Cleavage along a (100) plane doped with As at Cu sites in copper (Fm-3m, No. 225) (As coverage 3.92 atoms nm⁻² or 1 per 4 primitive 1×1 cells, no net cell charge, cleavage through a 1.79 Å interlayer gap) was studied in r2SCAN, where its rigid separation energy (at a rigid opening of 2.2 Å) equals 2.521 J/m² and its rigid separation energy (rigidly separated, far apart) equals 2.800 J/m².
interstitial hydrogen in amorphous tin zinc oxide (Sn:Zn = 1:2) (N = 154 atoms, sample 2, E_F − E_CBM = 0, with respect to ½H2) was studied in DD-PBE0 (remark: a learned potential made the glass; not checked against measurements), where its formation energy at the most stable site (charge -1, counting only the hydride at -1) equals -0.23 eV and its formation energy at the most stable site (charge -1, as a hydroxyl beside two trapped electrons) equals -1.00 eV.